DFT results

[r2SCAN on r2SCAN+rVV10 geometries] 4H-SiC(0001), with one H on each top Si atom, F atom (in ClF, which has no bond to the surface; bonded to Cl) of reacted ClF3 (split into ClF (with no bond to the surface) and 2 × F (on Si)), coverage 1.02 per nm² (remark: other products may be lower; less sure, as electrons probably drifted into a level that the hole pulls down; a charge-transfer final state, so the main line may lie higher): q_Bader(F) with the core hole (hole charge included) = 0.10 e, increase in the adsorbate's Bader electron population with the core hole (an overestimate of the charge transfer) = 0.52
[r2SCAN on r2SCAN+rVV10 geometries] bare cubic TaN(100), distorted, F atom (bonded to C, and to Ta of the surface) of intact adsorbed hexafluorobutadiene, coverage 0.65 per nm² (remark: the thin slab distorts; the surface is metastable, as it has a lower form; at best metastable, as a reacted form is lower): ground-state q_Bader(F) = -0.66 e, q_Bader(F) with the core hole (hole charge included) = -0.01 e, increase in the adsorbate's Bader electron population with the core hole (an overestimate of the charge transfer) = 0.59
[r2SCAN on r2SCAN+rVV10 geometries] hydroxylated m-HfO₂(1̄11) with 2.3 terminal OH, 2.3 bridging OH and 2.3 H₂O per nm², F atom (bonded to Mo, and to Hf of the surface; accepting an H bond from O; F-Mo 2.12 Å, F-surface Hf 2.16 Å; one of 2 alike) of intact adsorbed MoF6, coverage = 0.76/nm2 (remark: a bond of the surface opens): ground-state q_Bader(F) = -0.71 e, q_Bader(F) with the core hole (hole charge included) = -0.02 e, increase in the adsorbate's Bader electron population with the core hole (an overestimate of the charge transfer) = 0.26, range (max − min) of F 1s shifts over like atoms in the initial-state approximation = 0.21 eV